Simulation summary

We ran DFT (PBE) on Co$_3$Ir (No. 44) and found that its mean separation ⟨d⟩ between iridium and its 12 closest neighbors is 2.570 Å.